Q: What does PBE give for WMoN2 (P63/mmc)?
A: The density of states N(E) averaged over approximately EF ± 0.2 eV is 0.337 states/eV per atom.